Ni2RuZnGa2 (space group Amm2, no. 38), (0 0 1) surface plane | the study of adsorption in BEEF-vdW (on RPBE's structures) | BEEF-vdW ensemble uncertainty in the H adsorption energy 0.09 eV | BEEF-vdW ensemble standard deviation of the CH3 adsorption energy 0.13 eV | Bayesian error estimate (BEEF-vdW) for the difference in hydrogen and CH3 adsorption energies 0.10 eV